First-principles data

| Formula | Symmetry | Method | V/N [Å³ per atom] |
|---|---|---|---|
| La2Au3ZnIn4 | P-4m2 | DFT-r2SCAN | 23.9 |